Simulation summary

Q: What does rev-vdW-DF2 give for H loss from CH₃CCHC* to give CH₂CCHC* and H* on the Si-terminated (210) facet of HfSi (axis convention b < c < a)?
A: The C-H distance in the transition state (breaking bond) is 1.77 Å, the magnitude of the transition state's imaginary frequency (rigid slab) is 952 cm-1, the net Bader charge on the adsorbate in the transition state is -2.61 e and the zero-point correction to the forward barrier is -0.17 eV.

Task: estimate the rev-vdW-DF2 result for the reaction (Cp)* → cyclo[CCHCHCHCH]* + H* on Al-terminated RuAl(100) precovered with 3.7 I per nm² (1.07 nm² cell).
Answer: C-H distance in the transition state (breaking bond) 1.60 Å, magnitude of the transition state's imaginary frequency (rigid slab) 1366 cm-1, net Bader charge on the adsorbate in the transition state -1.27 e and zero-point correction to the forward barrier -0.18 eV

Q: What does rev-vdW-DF2 give for the reaction Ir(MeCp)(cod)* → Ir(cyclo[C(CH2)CHCHCHCH])(cod)* + H* on Ir(100) (cod: 1,5-cyclooctadiene)?
A: The C-H distance in the transition state (breaking bond) is 1.32 Å, the magnitude of the transition state's imaginary frequency (rigid slab) is 414 cm-1, the net Bader charge on the adsorbate in the transition state is 0.30 e and the zero-point correction to the forward barrier is -0.11 eV.

Task: estimate the rev-vdW-DF2 result for the reaction Rh(CH2CHCHCH2)(Cp)* → Rh(CH2CHCCH2)(Cp)* + H* on Rh(211) precovered with 7.3 CO per nm² (1.78 nm² of surface per periodic cell).
Answer: C-H distance in the transition state (breaking bond) 1.47 Å, magnitude of the transition state's imaginary frequency (rigid slab) 886 cm-1, net Bader charge on the adsorbate in the transition state 0.61 e and zero-point correction to the forward barrier -0.16 eV

Task: estimate the rev-vdW-DF2 result for the reaction CH2NH2* → CHNH2* + H* on Al/Cu-terminated θ-CuAl2(101).
Answer: C-H distance in the transition state (breaking bond) 1.80 Å, magnitude of the transition state's imaginary frequency (rigid slab) 951 cm-1, net Bader charge on the adsorbate in the transition state -1.19 e and zero-point correction to the forward barrier -0.16 eV

Task: estimate the rev-vdW-DF2 result for the reaction CH3NC* → CH2NC* + H* on Si/Ti-terminated C54-TiSi2(131) (axes a < b < c).
Answer: C-H distance in the transition state (breaking bond) 1.74 Å, magnitude of the transition state's imaginary frequency (rigid slab) 735 cm-1, net Bader charge on the adsorbate in the transition state -1.62 e and zero-point correction to the forward barrier -0.16 eV

Q: What does rev-vdW-DF2 give for the reaction CH3CH2CH2* → CH3CH2CH* + H* on Mo/Si-terminated tetragonal MoSi2(110)?
A: The C-H distance in the transition state (breaking bond) is 1.75 Å, the magnitude of the transition state's imaginary frequency (rigid slab) is 750 cm-1, the net Bader charge on the adsorbate in the transition state is -0.98 e and the zero-point correction to the forward barrier is -0.17 eV.

Q: What does rev-vdW-DF2 give for the reaction Ru(CH2CHCH2)2(cod)* → Ru(cyclo[CCH2CH2CHCHCH2CH2CH])(CH2CHCH2)2* + H* on Ru(0001) precovered with 7.5 O per nm² (1.59 nm² cell, cod: 1,5-cyclooctadiene) (remark: the barrier may be too high, as the path starts above the reactants' lowest state)?
A: The C-H distance in the transition state (breaking bond) is 1.76 Å, the magnitude of the transition state's imaginary frequency (rigid slab) is 828 cm-1, the net Bader charge on the adsorbate in the transition state is 0.11 e and the zero-point correction to the forward barrier is -0.23 eV.

Task: estimate the rev-vdW-DF2 result for CH₃CCHCCH₂(a) → CH₃CCHCCH(a) + H(a) on the Al-terminated (10-11) face of Ni₂Al₃.
Answer: C-H distance in the transition state (breaking bond) 1.74 Å, magnitude of the transition state's imaginary frequency (rigid slab) 758 cm-1, net Bader charge on the adsorbate in the transition state -3.13 e and zero-point correction to the forward barrier -0.15 eV

Task: estimate the rev-vdW-DF2 result for the decomposition of adsorbed Mo(N(CH₃)₂)4 into Mo(CH₃NCH₂)(N(CH₃)₂)3* plus H* on molybdenum ((110) facet) preloaded with 5.7 CH₃ per square nanometre (1.75 nm² of surface per periodic cell).
Answer: C-H distance in the transition state (breaking bond) 1.51 Å, magnitude of the transition state's imaginary frequency (rigid slab) 982 cm-1, net Bader charge on the adsorbate in the transition state -0.95 e and zero-point correction to the forward barrier -0.12 eV

Q: What does rev-vdW-DF2 give for cyclo[CCHCHCHCH]* + * → cyclo[CCCHCHCH]* + H* on Al/Cu-terminated CuAl(001) of the η2 phase, Miller indices referred to axes with b < c < a?
A: The C-H distance in the transition state (breaking bond) is 1.76 Å, the magnitude of the transition state's imaginary frequency (rigid slab) is 1029 cm-1, the net Bader charge on the adsorbate in the transition state is -1.84 e and the zero-point correction to the forward barrier is -0.17 eV.

Q: What does rev-vdW-DF2 give for the elementary step Co(CH₂CHCH₂)(CO)₃* → Co(CH₂CHCH)(CO)₃* + H* on the Si termination of CoSi₂(111) at 6.1 nm⁻² Co precoverage (1.49 nm² of surface per periodic cell) (remark: further bonds break past the saddle)?
A: The C-H distance in the transition state (breaking bond) is 1.67 Å, the magnitude of the transition state's imaginary frequency (rigid slab) is 727 cm-1, the net Bader charge on the adsorbate in the transition state is -0.96 e and the zero-point correction to the forward barrier is -0.18 eV.

Q: What does rev-vdW-DF2 give for the reaction cyclo[CH2CH2CHCHCH]* → CpH* + H* on Si-terminated ZrSi2(021) (axes c < a < b)?
A: The C-H distance in the transition state (breaking bond) is 1.76 Å, the magnitude of the transition state's imaginary frequency (rigid slab) is 624 cm-1, the net Bader charge on the adsorbate in the transition state is -0.80 e and the zero-point correction to the forward barrier is -0.19 eV.

Task: estimate the rev-vdW-DF2 result for the reaction cyclo[CH2CHCHCHCHCH]* → C6H6* + H* on Si/Ti-terminated Ti5Si3(0001) (remark: the program warned about an electronic state).
Answer: C-H distance in the transition state (breaking bond) 1.75 Å, magnitude of the transition state's imaginary frequency (rigid slab) 702 cm-1 and zero-point correction to the forward barrier -0.17 eV

Q: What does rev-vdW-DF2 give for the reaction Ni(dmap)2* → Ni(CH3N(CH3)CH2C(CH3)O)(dmap)* + H* on Ni(111) (dmap: 1-dimethylamino-2-propoxide)?
A: The C-H distance in the transition state (breaking bond) is 1.68 Å, the magnitude of the transition state's imaginary frequency (rigid slab) is 881 cm-1, the net Bader charge on the adsorbate in the transition state is -0.25 e and the zero-point correction to the forward barrier is -0.19 eV.

Q: What does rev-vdW-DF2 give for the reaction Ni(EtCp)2* → Ni(cyclo[C(CHCH3)CHCHCHCH])(EtCp)* + H* on Al-terminated NiAl(100)?
A: The C-H distance in the transition state (breaking bond) is 1.77 Å, the magnitude of the transition state's imaginary frequency (rigid slab) is 690 cm-1, the net Bader charge on the adsorbate in the transition state is -2.13 e and the zero-point correction to the forward barrier is -0.24 eV.

Task: estimate the rev-vdW-DF2 result for the reaction NiCp(NO)* → Ni(cyclo[CCHCHCHCH])(NO)* + H* on Ni-terminated δ-Ni2Si(100) (axes b < a < c) precovered with 13.4 Si per nm² (1.05 nm² of surface per periodic cell) (remark: the surface itself rearranges).
Answer: C-H distance in the transition state (breaking bond) 1.71 Å, magnitude of the transition state's imaginary frequency (rigid slab) 701 cm-1, net Bader charge on the adsorbate in the transition state -3.03 e and zero-point correction to the forward barrier -0.20 eV

Task: estimate the rev-vdW-DF2 result for the reaction Co(acac)3* → Co(CH3C(O)CHC(CH2)O)(acac)2* + H* on Co/Si-terminated CoSi(100) precovered with 2.6 CH3 per nm² (1.56 nm² cell, acac: acetylacetonate).
Answer: C-H distance in the transition state (breaking bond) 1.66 Å, magnitude of the transition state's imaginary frequency (rigid slab) 628 cm-1, net Bader charge on the adsorbate in the transition state -1.21 e and zero-point correction to the forward barrier -0.11 eV

Q: What does rev-vdW-DF2 give for the reaction W(C6H6)* → W(cyclo[CCHCHCHCHCH])* + H* on W(110)?
A: The C-H distance in the transition state (breaking bond) is 1.68 Å, the magnitude of the transition state's imaginary frequency (rigid slab) is 1090 cm-1, the net Bader charge on the adsorbate in the transition state is -1.48 e and the zero-point correction to the forward barrier is -0.17 eV.

Q: What does rev-vdW-DF2 give for CH₃C(O)CHCCH₂* → CH₃C(O)CHCCH* + H* on the Sc/Si-terminated ScSi(010) surface (lattice constants c < a < b)?
A: The C-H distance in the transition state (breaking bond) is 1.95 Å, the magnitude of the transition state's imaginary frequency (rigid slab) is 603 cm-1, the net Bader charge on the adsorbate in the transition state is -2.46 e and the zero-point correction to the forward barrier is -0.18 eV.

Q: What does rev-vdW-DF2 give for the reaction Rh(CH2CHCH2)(CO)2* → Rh(CH2CHCH)(CO)2* + H* on Si-terminated MnP-type RhSi(011) (axes b < a < c) precovered with 3.8 N(CH3)2 per nm² (1.58 nm² of surface per periodic cell)?
A: The C-H distance in the transition state (breaking bond) is 1.44 Å, the magnitude of the transition state's imaginary frequency (rigid slab) is 1202 cm-1, the net Bader charge on the adsorbate in the transition state is -1.40 e and the zero-point correction to the forward barrier is -0.24 eV.

Task: estimate the rev-vdW-DF2 result for the formation of Rh(CH₂CHCH)(CO)₂* and H* from Rh(CH₂CHCH₂)(CO)₂* on the Al/Rh-terminated RhAl(110) slab with CH₃CH(CH₂)CH₃ preadsorbed at a surface density of 2.0 nm⁻² (1.01 nm² of surface per periodic cell) (remark: the barrier may be too high, as the path starts above the reactants' lowest state).
Answer: C-H distance in the transition state (breaking bond) 1.63 Å, magnitude of the transition state's imaginary frequency (rigid slab) 773 cm-1, net Bader charge on the adsorbate in the transition state -1.05 e and zero-point correction to the forward barrier -0.18 eV

Task: estimate the rev-vdW-DF2 result for the surface reaction Pt(C₂H₅)F₅_ads → Pt(C₂H₄)F₅_ads + H_ads on single-crystal Pt(111) (remark: further bonds break past the saddle).
Answer: C-H distance in the transition state (breaking bond) 1.64 Å, magnitude of the transition state's imaginary frequency (rigid slab) 867 cm-1, net Bader charge on the adsorbate in the transition state -0.96 e and zero-point correction to the forward barrier -0.14 eV